[rev-vdW-DF2] RuO3 adsorbed on Ru(0001) (remark: this method missed its lab check): adsorption energy E_ads (negative = bound) = -4.93 eV, energy of formation from Ru(s), H2O(g) and H2(g) = 1.12 eV
[HSE06] ZrNiGa (space group P-62m, hexagonal), DFT-r2SCAN optimised crystal structure: (ρ₀λ)_a, constant mean free path = 244 ×10⁻¹⁶ Ω m², (ρ₀λ)_c, constant mean free path = 9.03 ×10⁻¹⁶ Ω m², ρλ (constant λ, from direction-averaged σ) = 25.2 ×10⁻¹⁶ Ω m²
[RPBE] a 5-atom Rh cluster on Ag(111), unreacted with the surface (remark: the same calculation in r2SCAN+rVV10 missed its lab check): energy of the heaped or upright form less the flat-lying form = 0.10 eV
[r2SCAN+rVV10] SrRuO3/t-BaTiO3 (P4mm)/SrRuO3 (001) junction with SrO-terminated electrodes at zero bias (short circuit), 17-cation-layer film, TiO2 termination, biaxial epitaxial strain of -2.2%, SrRuO3 (cubic perovskite) strained to the film lattice, abrupt monodomain model, polarization pointing from the first layer to the last (remark: not checked against measurements): DOS at the Fermi level in cation layer 13 = 3.2e-05 per eV per cation, DOS at the Fermi level in cation layer 14 = 4.3e-06 per eV per cation, DOS at the Fermi level in cation layer 15 = 0.00067 per eV per cation, DOS at the Fermi level in cation layer 16 = 0.00074 per eV per cation, DOS at the Fermi level in cation layer 17 = 0.023 per eV per cation
[HSE06 on r2SCAN+rVV10 geometries] wurtzite AlN co-doped with Mg (25% of cation sites) and Si (25% of cation sites), zero stress, single Al24Mg12Si12N48 SQS, homogeneous polarization switching via the nonpolar h-BN-like phase (remark: not checked against measurements): polarization reversal barrier = 267.8 meV per formula unit
[r2SCAN-D4/SMD//B3LYP-D4] aqueous cleavage of the Si-N bond of Si(OSi(OH)3)(OH)2-NHSiH3 (a cluster model of nitride with silica on it) by water, associative pathway in pure water, 3 extra explicit H2O (remark: this method missed its lab check; the change with temperature is unreliable; ωB97M-V's Si-N barriers are far below those from measured etch rates): log10 of the Eyring rate constant per bond (s⁻¹) in pure water at 80 °C = 1.7, log10 of the Eyring rate constant per bond (s⁻¹) in pure water at 160 °C = 1.9
[harmonic transition-state theory on r2SCAN+rVV10//rev-vdW-DF2] the reaction Co(tmeda)* → Co* + tmeda* on Co/Si-terminated CoSi(100), tmeda: tetramethylethylenediamine (remark: the same calculation in rev-vdW-DF2 missed its lab check on barriers; the energy of spin polarization is rev-vdW-DF2's; may be too high, as its change with spin is borrowed; DFT didn't follow the whole path; the slab's lower magnetic state isn't used): log10(kf/s⁻¹) at 200 °C = -4.3, log10(kf/s⁻¹) at 300 °C = -1.4, log10(kf/s⁻¹) at 400 °C = 0.6, log10 of the reverse rate constant in s⁻¹ at 300 °C, per site at unit coverages = 3.9
[ωB97X-D3(BJ)] the reactant complex of the gas-phase addition WO2Cl2 + CH3OH → WO(CH3O)(OH)Cl2, singlet: ΔS(298 K, 1 bar) relative to separated reactants = -157.1 J/(mol K), Σq_Hirshfeld (atoms of reactant 1) = -0.26 e
[r2SCAN] polar orthorhombic HfO2 (space group 29) with a cation-site Ti fraction of 6.25%, film orientation (111), biaxial strain -2%, alloy model: one Hf30Ti2O64 SQS, domain state: single, tensor axes: 1 = long axis, 3 = P direction from the fluorite reference (remark: not checked against measurements): d33,f along the film normal = -2.26 pm/V
[LAK on r2SCAN geometries] Ge (Fd-3m) with Tl on 3.12% of the Ge sites (1.4×10²¹ cm⁻³), periodic array of neutral dopants, at the undoped r2SCAN lattice, no spin-orbit coupling, conduction band edge taken at L (remark: not checked against measurements): Ev(doped) − Ev(undoped) for the lowest sublevel of the split edge = -0.975 eV, lowest-sublevel spectral weight of the split valence band edge Ev = 11 %, doping-induced shift of the second-lowest VBM-derived level = 0.297 eV, spectral weight of the second-lowest sublevel of the split valence band edge = 86 %
[ωB97X-D3(BJ)] transition state for the gas-phase ligand-exchange reaction TaBr5 + SiCl4 → TaBr4Cl + SiBrCl3, reaction path with 2S+1 = 1: imaginary-mode wavenumber (magnitude) = 71 cm^-1, Σq_Hirshfeld (atoms of reactant 1) = 0.06 e
[r2SCAN] amorphous InGaZnO4 of low density (5.53 g/cm³), O atom (bonded to 2 In and 1 Ga; to 2 In, 1 Ga and 1 Zn without the defect; 3.00 Å from the defect) at interstitial H (charge +1; as a hydroxyl; nearest metals In at 2.6 Å, In at 2.7 Å, Zn at 2.8 Å, Zn at 3.0 Å and In at 3.1 Å) (remark: such values missed their lab check; a learned potential made the glass): electric quadrupole coupling constant C_Q of the O-17 nucleus = 6.24 MHz, quadrupolar asymmetry = 0.10
[ωB97M-V//ωB97X-D3(BJ)] gaseous InH2(NMe2), name: (dimethylamido)dihydridoindium (remark: not checked against measurements): ionisation energy (vertical) = 7.84 eV, adiabatic ionisation energy = 7.36 eV, adiabatic electron affinity = 0.43 eV, vertical detachment energy of the anion = 1.18 eV
[HISS] one F atom replacing one O atom in amorphous In-Ga oxide (In:Ga atomic ratio 1:2), substituting for O that had Ga neighbors at 1.90, 1.90 and 1.97 Å and one In at 2.54 Å, Fermi energy at the conduction band edge, with respect to ½F2 and ½O2 (remark: a learned potential made the glass; not checked against measurements; one site in one model; includes a lasting rearrangement of the glass): energy of formation for charge state -1 = 2.26 eV
[rev-vdW-DF2//r2SCAN+rVV10] amorphous MoO3 with 4.1 OH per nm² (a model of molybdenum's native oxide), reaction Ru(chd)(CO)3 → Ru(chd)(CO)2* + CO (Ru(chd)(CO)3 = tricarbonyl(1,3-cyclohexadiene)ruthenium), 1.46 nm² cell (remark: r2SCAN+rVV10 missed its lab check on barriers; an electron probably moves on adsorption; from a constrained structure, not a true saddle; one patch of a glass that a learned potential made): transition-state energy relative to the adsorbed state = 1.05 eV
[r2SCAN+rVV10] Y/Nb co-doped orthorhombic Pbcn HfO2 with 3.12% Y and 3.12% Nb on the cation sites, unstressed, disorder represented by a single Hf30YNbO64 quasirandom cell: O effective coordination number = 2.9, d_mean(O), bond length = 2.079 Å